Calculated properties

Compound, Space group, Case, Method, Remark, Substitution energy [eV]
CaYO2Cl, C2/m, "Br replacing Cl, 1 in 6", r²SCAN+D3(BJ)-ATM, doubtful: it includes the strain energy of another functional's geometry, 0.37
Ba3MnSn2O9, P-3m1, "Nb replacing Sn, 1 in 4", HSE06, doubtful: it includes the strain energy of another functional's geometry, -4.91